DFT results

When the reaction Ru(tmm)(CO)3 → Ru(tmm)(CO)2* + CO* (Ru(tmm)(CO)3 = tricarbonyl(trimethylenemethane)ruthenium) at a full inhibitor layer of trimethoxy(propyl)silane (bound by Si(nPr)(OMe)3 → SiC6H15O3* + ½ H2; 1.9 per nm²), less one molecule per cell, on bare Ru(0001) (1.57 nm² cell, gas at 10 Pa) is calculated with transition-state theory on r2SCAN+rVV10 (remark: not checked against measurements; other bonds change too; with estimated vibrations), the log10(k_rev/s⁻¹) at 250 °C is 11.5 and the log10 of the reaction probability at 250 °C is 0.0.

When the reaction MoO2Cl2 → MoO2Cl2* (between the inhibitors) at a full inhibitor layer of benzotriazole (bound by benzotriazole → C6H4N3* + ½ H2; 5.0 per nm²), less one molecule per cell, on bare (100) face of TiN (supercell area 1.78 nm², p_gas = 10 Pa) is calculated with transition-state theory on optB88-vdW//r2SCAN+rVV10 (remark: not checked against measurements; from a constrained structure, not a true saddle; the top may be a constrained point on the way into the layer; with estimated vibrations), the log10(k_rev/s⁻¹) at 400 °C is -4.4 and the log10 of the reaction probability at 400 °C is -10.8.

When the reaction MoO2Cl2 → MoO2Cl* + Cl* at a full inhibitor layer of aniline (bound by aniline → C6H6N* + ½ H2; 2.0 per nm²) on Co(0001) (clean surface) (supercell area 1.47 nm², p_gas = 10 Pa) is calculated with transition-state theory on optB88-vdW//r2SCAN+rVV10 (remark: not checked against measurements; a higher saddle may lie on the way; from a constrained structure, not a true saddle; the inhibitors move aside, over an unknown barrier; with estimated vibrations), the log10(k_rev/s⁻¹) at 400 °C is 11.5 and the log10(forward TOF / s⁻¹) at 400 °C, without the back reaction is 4.2.

We ran transition-state theory on ωB97M-V//r2SCAN+rVV10 on the reaction MoO2Br* + H2 → MoHO2* + HBr on amorphous Si3N4 with 4.3 NH2 and 4.3 NH per nm², carrying the product of N-H* + MoO2Br2 → N-MoO2Br* + HBr (1.16 nm² cell, gas at 10 Pa) (remark: not checked against measurements; its edge-sharing tetrahedra may be unusually reactive; one patch of a glass that a learned potential made; the adsorbed by-product has given its proton to another atom; the precursor's own reaction is doubtful; the slab has a lower form) and found that its log10(k_rev/s⁻¹) at 250 °C is 6.4, its Ea for desorption of the gaseous product (Arrhenius, 250 °C) is 0.67 eV and its decadic logarithm of the rate constant for release of the gaseous product from the surface in s⁻¹ at 250 °C is 9.1.

We ran transition-state theory on optB88-vdW//r2SCAN+rVV10 on the reaction PH3 → PH2* + H* (with the H going to the surface's O) on amorphous Al2O3 film surface with an areal OH density of 7.2/nm² (supercell area 1.11 nm², p_gas = 10 Pa) (remark: r2SCAN+rVV10 missed its lab check on sticking probabilities; one patch of a glass that a learned potential made; other bonds change too; the slab has a lower form) and found that its log10(k_rev/s⁻¹) at 250 °C is 6.4.

We ran transition-state theory on optB88-vdW//r2SCAN+rVV10 on the reaction O-H* + MoF6 → O-MoF5* + HF (with that O pulled off the surface) on amorphous HfO2 film surface with an areal OH density of 6.7/nm² (supercell area 1.19 nm², p_gas = 10 Pa) (remark: r2SCAN+rVV10 missed its lab check on sticking probabilities; a higher saddle may lie on the way; a lower path may exist; one patch of a glass that a learned potential made; other bonds change too; with estimated vibrations) and found that its log10(k_rev/s⁻¹) at 250 °C is 7.5 and its log10 of the reaction probability at 250 °C is 0.0.

When the reaction Ru(dmbd)(CO)3 → C9H9O3Ru* + H* (by C-H scission; Ru(dmbd)(CO)3 = tricarbonyl(2,3-dimethylbutadiene)ruthenium) on Pt(111) (clean surface) (supercell area 1.07 nm², p_gas = 10 Pa) is calculated with transition-state theory on optB88-vdW//r2SCAN+rVV10 (remark: r2SCAN+rVV10 missed its lab check on sticking probabilities; its electronic state is in doubt; with estimated vibrations), the log10(k_rev/s⁻¹) at 250 °C is 7.1 and the log10 of the reaction probability at 250 °C is 0.0.

When the reaction C5H7O2* + H2 → Hacac + H* at a full inhibitor layer of acetylacetone (enol) (bound by Hacac → C5H7O2* + ½ H2; 2.7 per nm²) on Cu(111) (clean surface) (supercell area 1.48 nm², p_gas = 10 Pa) is calculated with transition-state theory on rev-vdW-DF2//r2SCAN+rVV10 (remark: r2SCAN+rVV10 missed its lab check on layers' densities and losses), the log10(k_rev/s⁻¹) at 250 °C is 9.1 and the log10 of the reaction probability at 250 °C is -7.7.

We ran transition-state theory on optB88-vdW//r2SCAN+rVV10 on the reaction HfCl4 → HfCl3* + Cl* at a full inhibitor layer of butanethiol (bound by BuSH → C4H9* + S* + ½ H2; 2.7 per nm²), less one molecule per cell, on W(110) (clean surface) (supercell area 1.48 nm², p_gas = 10 Pa) (remark: not checked against measurements; an unconfirmed saddle; with estimated vibrations) and found that its log10(k_rev/s⁻¹) at 250 °C is 10.1 and its log10 of the reaction probability at 250 °C is 0.0.

We ran transition-state theory on r2SCAN+rVV10 on the reaction C5H13O2Si* → C3H7* + C2H6O2Si* at a full inhibitor layer of trimethoxy(propyl)silane (bound by Si(nPr)(OMe)3 → SiC5H13O2* + CH2O* + ½ H2; 2.0 per nm²) on Mo(110) (clean surface) (A = 1.54 nm² per cell) (remark: this method missed its lab check on layers' densities and losses; a higher saddle may lie on the way; other bonds change too; the products may lie far above their lowest places) and found that its log10(k_rev/s⁻¹) at 250 °C is 7.6.

We ran transition-state theory on HSE06-D3(BJ)//r2SCAN+rVV10 on the reaction O-H* + SiHCl3 → O-SiHCl2* + HCl on amorphous SiO2 film surface with an areal OH density of 4.1/nm² (supercell area 1.45 nm², p_gas = 10 Pa) (remark: r2SCAN+rVV10 missed its lab check on sticking probabilities; one patch of a glass that a learned potential made; the reference surface relaxed to a lower form; the slab has a lower form) and found that its log10(k_rev/s⁻¹) at 250 °C is 2.0 and its log10 of the reaction probability at 250 °C is -7.6.

When the reaction MoCl5 → MoCl4* + Cl* at a full inhibitor layer of butanal (bound by butanal → C4H7O* + H*; 3.8 per nm²), less one molecule per cell, on bare C54-TiSi2(001) (1.57 nm² cell, gas at 10 Pa) is calculated with transition-state theory on r2SCAN+rVV10 (remark: not checked against measurements; an unconfirmed saddle; other bonds change too; the inhibitors move aside, over an unknown barrier; the slab has a lower form; with estimated vibrations), the log10(k_rev/s⁻¹) at 400 °C is 6.2 and the log10 of the reaction probability at 400 °C is 0.0.

When the reaction O-H* + HfCl4 → O-HfCl3* + HCl on non-crystalline RuO2 skin on Ru(0001) carrying 3.8 OH groups per nm² (native oxide of ruthenium, modelled) (supercell area 1.57 nm², p_gas = 10 Pa) is calculated with transition-state theory on r2SCAN+rVV10 (remark: this method missed its lab check on sticking probabilities; a structure isn't fully relaxed; one patch of a glass that a learned potential made; with estimated vibrations), the log10(k_rev/s⁻¹) at 250 °C is 12.2 and the log10 of the reaction probability at 250 °C is 0.0.

We ran transition-state theory on r2SCAN+rVV10 on the reaction O-H* + MoOF4 → O-MoOF3* + HF on Cu2O(100) with 5.6 bridging OH/nm² (model of native copper oxide) (supercell area 1.43 nm², p_gas = 10 Pa) (remark: this method missed its lab check on sticking probabilities; a lower path may exist) and found that its log10(k_rev/s⁻¹) at 250 °C is 8.7 and its log10 of the reaction probability at 250 °C is 0.0.

When the reaction [C6H6N]* + MoCl5 → Cl* + [C6H6N]MoCl4 at a full inhibitor layer of aniline (bound by aniline + OH* → C6H6N* + H2O; 2.7 per nm²), less one molecule per cell, on amorphous TiO2 with 4.1 OH per nm² (1.46 nm² cell, gas at 10 Pa) is calculated with transition-state theory on HSE06-D3(BJ)//r2SCAN+rVV10 (remark: not checked against measurements; from a constrained structure, not a true saddle; in the adsorbed product the ligand only bridges to the surface; one patch of a glass that a learned potential made; the products lie above the transition state; with estimated vibrations), the log10(k_rev/s⁻¹) at 400 °C is 12.0.

When the reaction Si-H* + MoOCl4 → Si-(MoOCl4·H)* on (0001) face of 4H-SiC with a single hydrogen atom on every outermost silicon (supercell area 0.98 nm², p_gas = 10 Pa) is calculated with transition-state theory on optB88-vdW//r2SCAN+rVV10 (remark: r2SCAN+rVV10 missed its lab check on sticking probabilities; on the hexagonally stacked one of this polytype's two terraces), the log10(k_rev/s⁻¹) at 250 °C is -1.5.

We ran transition-state theory on rev-vdW-DF2//r2SCAN+rVV10 on the reaction [C2H3O2]* + Hf(NMe2)4 → NMe2* + [C2H3O2]Hf(NMe2)3* (Hf(NMe2)4 = tetrakis(dimethylamido)hafnium) at a full inhibitor layer of acetic acid (bound by AcOH + OH* → C2H3O2* + H2O; 4.1 per nm²) on OH-terminated a-MoO3 (4.1 OH/nm²) as a model for molybdenum native oxide (supercell area 1.46 nm², p_gas = 10 Pa) (remark: not checked against measurements; a lower path may exist; from a constrained structure, not a true saddle; one patch of a glass that a learned potential made; the reference layer relaxed to a lower form; with estimated vibrations) and found that its log10(k_rev/s⁻¹) at 250 °C is 12.2.

We ran transition-state theory on optB88-vdW//r2SCAN+rVV10 on the reaction O-H* + HfCl4 → O-HfCl3* + HCl on OH-terminated hexagonal La2O3(0001) at a coverage of 10.0 OH nm⁻² (supercell area 1.20 nm², p_gas = 10 Pa) (remark: r2SCAN+rVV10 missed its lab check on sticking probabilities; a higher saddle may lie on the way; other bonds change too; the saddle may be that of another motion; the slab has a lower form; the surface has many forms, and lower ones may exist; with estimated vibrations) and found that its log10(k_rev/s⁻¹) at 250 °C is 10.8 and its log10 of the reaction probability at 250 °C is 0.0.